First-principles data

compound  space group  functional  result
Br3 I4 Nb3 Se1  P3m1, trigonal  r²SCAN+rVV10  field gradient Vzz (Br) -12.5 ×10²¹ V/m²; field gradient's asymmetry (Br) 0.47; quadrupole coupling size (Br) 93.6 MHz; highest NQR line (Br) 48.5 MHz
C₆H₁₃Cl₃CoN₂  P2₁, monoclinic  r²SCAN+rVV10  net magnetic moment 0.12 μB/atom
Au5 Hf1  Cmmm, orthorhombic  DFT (r2SCAN)  unscreened plasma energy of free electrons 5.39 eV; least unscreened plasma energy over polarisations 4.35 eV; lowest plasmon 11.41 eV; plasmonic quality −ε1/ε2 at 633 nm 0.07; sunlight absorbed by an opaque piece 40 %; daylight through a 10 nm film 34 %
Au1 Ge1 Te4  C2/m, monoclinic  r²SCAN+rVV10  electrons per atom (filled shells, Au 5d) 9.5; band centre from the Fermi level (filled shells, Au 5d) -5.01 eV; electrons per atom (filled shells, Ge 4s) 1.7; band centre from the Fermi level (filled shells, Ge 4s) -8.20 eV; electrons per atom (filled shells, Ge 4p) 2.5; electrons per atom (filled shells, Te 5s) 1.9
Co9 La1 Mg2  R3̄m, rhombohedral  DFT (r2SCAN)  net magnetic moment 1.16 μB/atom
Y5 Zr1  Amm2, orthorhombic  DFT (r2SCAN)  magnetisation 0.16 T; spin polarisation at Fermi level -12 %
Ag3 Y1 Zn2  P6₃/mmc, hexagonal  DFT (r2SCAN)  width of hyperbolic range 0.00 eV; mean interband ε2 from 800 to 2500 nm 41
Al2 Ga1 Sc3  P4/mmm, tetragonal  DFT (r2SCAN)  bulk modulus 82 GPa